First-principles data

DFT (r2SCAN) predicts that MoPd3 [I4/mmm, tetragonal] has a θ_D from elastic constants of 388.2 K.
DFT (r2SCAN) predicts that SrCaO2 [R-3m, rhombohedral] has a θ_D from elastic constants of 528.4 K.